1. thallium bismuth selenide [R3m]: PET-OMat-S (machine-learned potential) (remark: without LO-TO splitting) highest-frequency Γ mode without LO–TO splitting 139 cm-1
2. SrMgO2 [P3121]: r²SCAN+D3(BJ)-ATM cell volume per atom 15 Å³/atom
3. Co2AlGe2 [P-3m1]: HSE06 second-order elastic constant C33 404.7 GPa, second-order elastic constant C44 62.90 GPa, polycrystalline Poisson's ratio ν (Hill average) 0.290, longitudinal acoustic velocity (polycrystalline average) 5.918 km s⁻¹, aggregate shear-wave velocity V_S 3.216 km s⁻¹, Θ_D (elastic) 454.2 K
4. Pb₃HgSTe₃ [Pm]: HSE06 frequency of the highest optical mode at Γ in the computed cell 211.2 cm-1
5. FeRh₂In [Fm-3m]: r2SCAN E_f -0.4 eV atom⁻¹
6. CrMn₂Ni [Fm-3m], biaxial ε_∥ = +3.6%, (001) plane: MEAM (force field) strain energy E_s 10.41 meV/atom, half-trace of the in-plane stress tensor (compression negative) 4.499 GPa
7. MnCoZn₄ [P4/mmm]: r2SCAN (remark: doubtful) lowest zone-centre optic mode frequency (negative when imaginary) 92.07 cm-1
8. BaV₂P₂ [I4/mmm]: PET-OMat-S (machine-learned potential) bulk modulus B 81 GPa
9. wurtzite-derived Zn₂PN₃, biaxial ε_∥ = -2%, (010) plane: SevenNet-0+D3(BJ) (machine-learned potential) cell volume per atom 10 Å³/atom
10. Pb₃WO₆ [C2/m]: PBEsol harmonic average of the effective mass of holes over crystal directions 0.542 mₑ, Hill shear modulus 22.22 GPa, Hill Young's modulus E_H 61.40 GPa, frequency of the highest optical mode at Γ in the computed cell 762.1 cm-1, polycrystalline Poisson's ratio ν (Hill average) 0.381, longitudinal acoustic velocity (polycrystalline average) 3.435 km s⁻¹
11. cadmium oxide [Fm-3m]: MS-B86bl DOS within ~0.2 eV of E_F 0.236 states/eV per atom, Fermi-surface average of v_F 2.200 10⁵ m/s
12. TaRu₅Si₄ [P4/mmm], biaxial ε_∥ = +1.5%, (110) plane: HSE06 computed energy band gap 0.0 eV